With PBEsol on rescaled r²SCAN geometries, we obtain for a free-standing 0.48 nm thick (110) film of ZrSi2 in Cmcm (8 atomic layers, both faces Si-terminated and cut 0.37 Å above the next Si layer, 300 K, current along [1-10]) (remark: not checked against measurements; partly reconstructed from the ideal cut) a ballistic electrical conductance per unit width with a rigid -0.2 eV shift of the Fermi level of 1.67 G₀/nm, a ballistic electrical conductance per unit width with a rigid -0.1 eV shift of the Fermi level of 1.66 G₀/nm, a ballistic electrical conductance per unit width with a rigid +0.1 eV shift of the Fermi level of 2.24 G₀/nm and a ballistic electrical conductance per unit width with a rigid +0.2 eV shift of the Fermi level of 2.32 G₀/nm.

Calculations on gaseous NiPr2 (name: diisopropylaminyl radical) with PBE0-D3(BJ)//ωB97X-D3(BJ) (remark: not checked against measurements) yield an adiabatic ionization energy (AIE) including structural rearrangement of the cation of 4.64 eV.